compound	space group	system	functional	remark	formation energy with Fermi level in mid gap [eV]	most stable charge with Fermi level in mid gap [e]
α-GeSe	Pnma	F on Se's site, with the pure elements as reservoirs	r²SCAN+rVV10 with HSE06 band edges	not checked against measurements	-1.45	1